Computed values

PtPd2Ge4 (P-1) by PBEsol => near-Fermi-level density of states (DOS, window half-width ≈ 0.4 eV) 0.348 states/eV per atom